Computed values

- Y₂SiO₅(1̄11) (X2 oxyorthosilicate type)/Ni(111) interface: r²SCAN+rVV10 with HSE06 band edges electron barrier 3.28 eV